Computed values

TaMnGa₄Al₂ (P4/nmm, No. 129) by r2SCAN => net moment 0.00 μB per atom
Lu₃BiS₆ (P2₁/m, No. 11) by r²SCAN+rVV10 => net moment 0.00 μB per atom
La3Ni2RuAl3 (P-62m) by r2SCAN => net moment 0.00 μB per atom
NaGdHg₃₀Se₈S₂₄ (Cm, No. 8) by r²SCAN+rVV10 (remark: the magnetic order is undecided) => net moment 0.11 μB per atom
BiCuO₂ (C2/m, No. 12) by r2SCAN => net moment 0.00 μB per atom
CrHf2N4 (Pnma) by r2SCAN (remark: the magnetic order is undecided) => net moment 0.29 μB per atom
La₃IrSb₅ (P6₃/mcm, No. 193) by r²SCAN+rVV10 (remark: the magnetic order is undecided) => net moment 0.05 μB per atom
t-zirconium(IV) oxide by PBE0 => net moment 0.00 μB per atom
CsCo₃In₄ (R-3m, No. 166) by r²SCAN+rVV10 (remark: the magnetic order is undecided) => net moment 0.58 μB per atom
La₃Sb₂N (Pnma, No. 62) by r²SCAN+rVV10 => net moment 0.00 μB per atom
SmFeC₂ (Amm2, No. 38) by r2SCAN (remark: 4f moments left out) => net moment 0.00 μB per atom
Y₂RuO₆ (P2₁/c, No. 14) by r2SCAN => net moment 0.00 μB per atom
RuIr₂O₆ (P4₂/mnm, No. 136) by r2SCAN => net moment 0.03 μB per atom
Ni₆B₅ (C2/c, No. 15) by r2SCAN => net moment 0.00 μB per atom
Mg₃Pt₆Ga₂Sb (I4/mmm, No. 139) by r2SCAN => net moment 0.00 μB per atom
Ta₂NbB₆ (P-3m1, No. 164) by r2SCAN => net moment 0.00 μB per atom
thorium(II) chloride (ThCl₂) (P6₃/mmc, No. 194) by HSE06+D3 => net moment 0.00 μB per atom
OsZnSi (Fdd2, No. 43) by r2SCAN => net moment 0.00 μB per atom
Zr2InC MAX phase (P63/mmc) by r2SCAN => net moment 0.00 μB per atom
strontium gallium sulfide (SrGa₂S₄) (Fddd, No. 70) by HSEsol => net moment 0.00 μB per atom
CaZnAsF (R-3m, No. 166) by r2SCAN => net moment 0.00 μB per atom
Ba4Bi2InGaO12 (R-3) by r2SCAN => net moment 0.00 μB per atom
InTaF₆ (R-3m, No. 166) by r2SCAN => net moment 0.00 μB per atom
YbCoGe₂ (Cmcm, No. 63) by r2SCAN => net moment 0.00 μB per atom
CsK₂Ag₂H₄I₄F₅ (P-42m, No. 111) by r2SCAN => net moment 0.00 μB per atom
pyrochlore lutetium stannate by r²SCAN+U => net moment 0.00 μB per atom
NaIr₂ZnGe₂ (P4/nmm, No. 129) by r²SCAN+rVV10 => net moment 0.00 μB per atom
NaRh₄Si₃ (P4/mmm, No. 123) by r2SCAN => net moment 0.00 μB per atom
In₂(CN₂)₃ (C2, No. 5) by r2SCAN => net moment 0.00 μB per atom
SmCuPb (P6₃mc, No. 186) by r2SCAN (remark: 4f moments left out) => net moment 0.00 μB per atom
EuMg₁₁Si₁₂O₃₆ (Pmm2, No. 25) by r2SCAN (remark: the magnetic order is undecided) => net moment 0.12 μB per atom
CrBe31C16 (I-43m) by r2SCAN (remark: the magnetic order is undecided) => net moment 0.08 μB per atom